{"compound": "NbMnCoAl", "space_group": "F-43m", "method": "PW91", "remark": "without LO-TO splitting", "highest phonon wavenumber at q = 0 (without LO–TO splitting) [cm⁻¹]": 321}
{"compound": "HfNb5N6", "space_group": "#187", "system": "under uniaxial strain of +2.4% in the [11-20] direction", "method": "optB86b-vdW", "density of states within about 0.4 eV of the Fermi energy [states/eV per atom]": 0.255}
{"compound": "In2Ga3AlAs6", "space_group": "#1", "system": "+2.4% equibiaxial strain in (001)", "method": "r²SCAN", "unit cell dimension a [angstrom]": 4.192, "length of lattice vector b [angstrom]": 6.689, "cell length c [angstrom]": 11.11, "ρ [g cm⁻³]": 4.968, "avg. NN distance rNN [angstrom]": 2.505, "minimum distance from Ga to its nearest neighbors [angstrom]": 2.460}
{"compound": "TiVO4", "space_group": "#31", "method": "r²SCAN", "density of states within about 0.4 eV of the Fermi energy [states/eV per atom]": 0.286, "near-EF spin polarization [%]": 99.74, "largest single-site spin moment (m_max) [Bohr magnetons]": 1.069}